First-principles data

We ran r²SCAN+rVV10 on LiAl<sub>2</sub>Se<sub>3</sub>I [Cm] and found that its enthalpy of formation is -1.08 eV/atom.